Ti6AlAs2 (P-62m); r2SCAN; Ti 3d PDOS per atom integrated over occupied states: 3.0; mean energy of the filled titanium 3d states measured from the Fermi level: -1.42 eV; Al 3p PDOS per atom integrated over occupied states: 2.6; mean energy of the filled aluminum 3p states measured from the Fermi level: -2.12 eV; As 4s PDOS per atom integrated over occupied states: 1.5; mean energy of the filled arsenic 4s states measured from the Fermi level: -11.92 eV
Ba$_3$Co$_4$Ga$_4$ (I$\bar{4}$2m); r2SCAN; zz component of the Co electric-field-gradient tensor in its principal axis system: -0.89 ×10²¹ V/m²; (V$_{xx}$ − V$_{yy}$)/V$_{zz}$ at the Co site: 0.71; absolute value of eQV_zz/h at the cobalt nucleus: 9.02 MHz; highest Co NQR frequency: 1.83 MHz; zz component of the Ga electric-field-gradient tensor in its principal axis system: -10.1 ×10²¹ V/m²; (V$_{xx}$ − V$_{yy}$)/V$_{zz}$ at the Ga site: 0.09